DFT results

crystal	symmetry	theory	density of states at the Fermi energy including spin-orbit interaction [per eV per atom]
cubic MgIrPtGa	#216	DFT (r2SCAN)	0.34
monoclinic Ba2CaIr3O12	#12	DFT (r2SCAN)	0.30